According to one-shot HSE06 on r2SCAN+rVV10 orbitals and geometries, a vacuum-separated ZrO₂ (110) slab containing 2 cation planes and constructed from the tetragonal structure (space group P42/nmc) (2 O removed from each face of the 26 Å² slab cell with 2 F added for each one, indexed using cell edges of 3.6, 3.6 and 5.2 Å) (remark: not checked against measurements; the film left that phase as it relaxed, and what it became depends on the search; the k-mesh can miss a band edge) has an ionization energy averaged over both surfaces of 8.67 eV, an E_vac − E_CBM averaged over both faces of 2.76 eV and a calculated E_gap (counting any surface states) of 5.91 eV.
At the r2SCAN+rVV10 level, a free-standing (100) film of 6 cation layers cut from monoclinic (P21/c) HfO2 (with 1 × (O replaced by 2 F) on each face per 27 Å² cell) (remark: not checked against measurements; the k-mesh can miss a band edge) shows an ionization energy averaged over both surfaces of 9.14 eV, an E_vac − E_CBM averaged over both faces of 4.42 eV and a calculated E_gap (counting any surface states) of 4.73 eV.
At the r2SCAN+rVV10 level, a substrate-free Hf₀.₅Zr₀.₅O₂ film with a thickness of 6 cation layers, cut parallel to the (010) plane of the polar Pca21 crystal (c-axis polarization, plane-by-plane Hf/Zr alternation, top and bottom each with 2 NH in place of O per 27 Å² cell) (remark: the same calculation in HSE06 missed its lab check; sensitive to the arrangement of H; the k-mesh can miss a band edge) shows an average bulk-referenced IP of the two surfaces of 6.21 eV.